First-principles data

According to DFT-HSE06, MnSe4SnTl2 (I-42m) has a calculated least direct gap of 1.04 eV.
At the DFT-r2SCAN level, the N3Zr4(31-1) surface (C2/m) shows a surface energy of 1.62 J/m2.
At the G0W0 with spin-orbit coupling level, BiInO6Te (P-31c) shows a calculated band gap of 3.48 eV.
At the r2SCAN+rVV10 level, AsNa (P212121) shows a net magnetic moment of 0.00 μB/atom.
At the DFT-r2SCAN level, C3Hf2OZr2 (C2/m) shows a density of 9.77 g/cm³, an energy above competing phases of 14 meV/atom, a cohesive energy of 7.77 eV/atom and a states at Fermi level of 0.24 per eV per atom.
According to r2SCAN+U, nickel gallate (Imma) has a volume of 10.1 Å³/atom.
According to DFT-HSE06, Ba4Nb2O9 (P-6) has a calculated band gap of 5.01 eV.
According to derived from AMSET without the carriers' screening of phonons (r2SCAN's bands fitted to HSE06's, with spin-orbit coupling), and from the phonons' Boltzmann equation (r2SCAN), stannite CuZn2GaSe4 (I-42m) has a peak figure of merit with electrons at 600 K for the lattice scaled from 300 K of 0.0741.